DFT results

Task: estimate the rVV10 result for VWS4 (Amm2) (on the lattice of NbWS4).
Answer: magnetic moment per atom 0.1 Bohr magnetons per atom

Q: What does WC give for Ta4Mo3 (R-3m)?
A: The DOS near EF (about ±0.2 eV) is 0.723 states/eV per atom.